Simulation summary

According to RPA@PBEsol, Fe4InGaN2 (P-6m2) (remark: doubtful: it includes the strain energy of another functional's geometry) has a ΔE_f of 0.1 eV per atom.

According to r2SCAN+SOC, TiMoInC (P63mc) has a ΔE_f of -0.5 eV per atom.